Pca2_1 ZrO2(001) ferroelectric capacitor with RuAl(110) top and bottom electrodes in short circuit, 8 cation planes thick, CsCl-type RuAl strained to fit the film, abrupt single-domain model, polarization counted from cubic fluorite / PBEsol on r²SCAN+rVV10 geometries (remark: the same calculation in r2SCAN+rVV10 missed its lab check; includes any change in the interface's bonding) / change in electron Schottky barrier height on polarization reversal (P away from minus toward the electrode): -0.39 eV
3C-SiC (F-43m), Fe on Si's site, 3C polytype, charge +1, spin 1/2, about D2d symmetry, nucleus: Si with 4 C at 1.88 to 1.92 Å, 3.09 Å from the atom with the most spin, mean of 4 alike / PBEsol on HSE06 geometries (remark: the ground state is unsure; may be spin-contaminated; not a gapped ground state in this method; the isotropic part lacks core polarization) / isotropic part of the ²⁹Si hyperfine tensor: -14.3 MHz / ²⁹Si anisotropic hyperfine parameter b (with A∥ = a + 2b): -2.07 MHz
hexagonal lanthanum oxide (No. 164), pair made of an yttrium-for-lanthanum substitution and a zirconium-for-lanthanum substitution, charge 0, spin 1/2, about Cs symmetry, nucleus: Zr with 5 O at 2.06 to 2.13 Å, part of the defect and with the most spin / PBEsol on HSE06 geometries (remark: this charge is never the stable one; the isotropic part is numerically unsure by about 3 MHz; the isotropic part lacks core polarization) / ⁹¹Zr isotropic hyperfine coupling constant: -1.03 MHz
gaseous AlCl2(NHtBu), name: (tert-butylamido)dichloroaluminium / binary-encounter-Bethe (BEB) theory on G0W0 levels//ωB97X-D3(BJ) (remark: not checked against measurements) / electron-impact ionization rate constant (Maxwellian EEDF, Te = 2 eV): 4.1e-16 m³/s / electron-impact ionization rate constant (Maxwellian EEDF, Te = 3 eV): 3.9e-15 m³/s / electron-impact ionization rate constant (Maxwellian EEDF, Te = 5 eV): 2.9e-14 m³/s / electron-impact ionization rate constant (Maxwellian EEDF, Te = 10 eV): 1.6e-13 m³/s
OH/H2O-terminated GaN(0001) (3:1, one ligand on every top Ga) after HCl adsorption at 7.6 nm⁻², 1.05 nm² cell / r²SCAN+rVV10 (remark: a rebuilt layer, which a real surface needn't reach; the polar slab has an unscreened field; the starting surface has a lower form) / mean net atomic charge (Bader) of added H with 1 N neighbours: 0.44 e / mean H-N bond distance for added H coordinated to 1 N: 1.028 Å
the reaction HBr* → Br* + H* on Si-terminated NbSi2(10-12) precovered with 6.5 Br per nm², 1.53 nm² cell / r²SCAN+rVV10//rev-vdW-DF2 (remark: the same calculation in rev-vdW-DF2 missed its lab check on clean surfaces' barriers; the surface itself rearranges; the clean surface's value is doubtful) / transition-state energy relative to that on the clean surface, both referenced to the gas phase: 0.60 eV
reconstructed variant of F-bearing amorphous Al2O3, one impact of a neutral 25 eV H atom, incident along the normal, aimed at a point 0.1 Å from the highest Al atom, on a line that passes 0.84 Å from F 1.3 Å above the top and 0.10 Å from Al at the top, slab at 0 K, depths below the host's highest atom, negative above it / r²SCAN molecular dynamics (remark: one trajectory, not a mean; a learned potential made the glass) / ΔPE at 0.1 fs: -0.01 eV / ΔPE at 1 fs: 0.01 eV / ΔPE at 2 fs: 0.23 eV / ΔPE at 2.9 fs: 1.08 eV / ΔPE at 3.8 fs: 3.11 eV / ΔPE at 4.9 fs: 12.16 eV
H-terminated Ge(111) (one H per surface Ge atom), etch step (*Ge)GeF3 + H2O(g) → *GeH + GeF3(OH)(g) (H2O breaking the last Ge-Ge back bond), 1.25 nm² cell / RPBE//r²SCAN+rVV10 (remark: not checked against measurements) / pre-reaction adsorption energy (negative = favorable): 0.12 eV / energy of reaction for infinitely separated reactants and products: 0.49 eV / reaction energy from separated reactants to adsorbed products: 0.67 eV / desorption energy E_des of the volatile product: -0.18 eV